Simulation summary

LiCuCdGeS4 in I-4, no. 82 by r2SCAN's bands and phonons, by Fröhlich's formula -> Fröhlich polaron coupling constant for the carrier type with stronger coupling, using phonons from r2SCAN 1.0
CaCdIn4Se4S4 in F-43m, no. 216, (100) face by r2SCAN+rVV10 -> specific surface energy 0.45 J/m^2
rubidium barium iridium oxide (RbBa3Ir6O19) in P-3m1, no. 164 by r2SCAN meta-GGA -> theoretical density 7.85 g/cm^3, energy above the lowest-energy combination of other phases 130 meV atom⁻¹, atomisation energy per atom 4.88 eV/atom, total DOS at the Fermi energy 0.43 per eV per atom
AgCuAuTaTe4 in P-42m, no. 111, (201) face by r2SCAN+rVV10 (remark: may be polar) -> specific surface energy 0.56 J/m^2
Ti3SbN in Pm-3m, no. 221, (111) face by r2SCAN meta-GGA (remark: perhaps lowered by a distortion) -> specific surface energy 1.39 J/m^2
cubic zinc nitride by HSE06 hybrid DFT -> average volume per atom 11.6 Å^3/atom
silver copper aluminum sulfide (AgCuAl2S4) in I-42m, no. 121 by r2SCANh -> theoretical minimum direct band gap 2.55 eV, bandgap calculated with spin–orbit coupling (SOC) 2.53 eV, theoretical density 3.72 g/cm^3, energy above the lowest-energy combination of other phases 40 meV atom⁻¹
barium monogermanide in P212121, no. 19 by r2SCAN meta-GGA -> bulk modulus B 33 GPa
zirconium osmium phosphide (ZrOsP) in P-62m, no. 189 by r2SCAN meta-GGA -> theoretical density 11.27 g/cm^3, atomisation energy per atom 6.74 eV/atom, total DOS at the Fermi energy 0.67 per eV per atom
Zn2Sn5Te8 in R-3m by r2SCAN meta-GGA -> total magnetic moment per atom 0.00 μB/atom
zinc gold aluminum sulfide (Zn2AuAlS4) in R-3m, no. 166, (10-17) face by r2SCAN meta-GGA -> specific surface energy 0.55 J/m^2
iridium oxide (Ir3O7) in P21/c, no. 14 by r2SCAN meta-GGA (remark: the magnetic order is undecided) -> total magnetic moment per atom 0.00 μB/atom